Simulation summary

Crystal; Space group; System; Functional; Theoretical band gap [eV]; lab value
W2CSe2; R-3m; -; LDA; 0.00; -
Ge₃C; No. 166; +2.4% biaxial strain in the (0001) plane; HSE06; 0.00; -
Fr₅HBr₄; No. 87; -; DD-r2SCANH+SOC; 5.13; -
ScBr₂Cl; No. 1; -; r2SCAN+D3(BJ); 3.42; -
Zn₂HgTe₃; No. 24; -; HISS; 0.78; -
Zn₄Se₃Te; No. 8; -; r2SCAN; 1.40; -
LiCu₃; No. 25; on the lattice of PdCu3; r2SCAN; 0.00; -
NbMoPd; No. 129; +1% biaxial strain in the (001) plane; TM; 0.00; -
TiRhBi; F-43m; -; r2SCAN; 0.92; -
NaLi₂Bi; No. 71; -; SCAN; 0.58; -
Ba₅In; No. 123; +1.2% biaxial strain in the (100) plane; r2SCAN+SOC; 0.00; -
HfPtAl; No. 194; -; HSE06; 0.00; -
Ir₂NiCuAl₄; No. 65; -; HISS; 0.00; -
Cs₂PdC₂; No. 164; -; DSH; 3.26; -
GeAs₄STe₆; No. 164; -; HSE06; 0.49; -
Pb₃HgSe₂Te₂; No. 166; -; rev-vdW-DF2; 0.26; -
CsKNa₂Te₂; No. 99; +2.4% biaxial strain in the (110) plane, other dimensions held; PBEsol; 1.75; -
NbW2Ir3; P4/mmm; -; HSE06; 0.00; -
1T-HfS2; P-3m1; +3.6% uniaxial strain along [1-100]; r2SCAN+D3(BJ); 1.35; unstrained HfS2 (P-3m1): band gap 1.9 eV
Zn₆S₅Te; No. 8; +1% uniaxial strain along [010]; r2SCAN; 1.41; -
Au₂AgAl; No. 166; -; HSE06; 0.00; -
Zr2TiNb6; Fmmm; at 3 GPa; HSE06; 0.00; -
La5NaS8; I-4; -; HSE06; 2.87; -
Na₂ScGaS₄; No. 82; -; evGW@r2SCAN; 5.77; -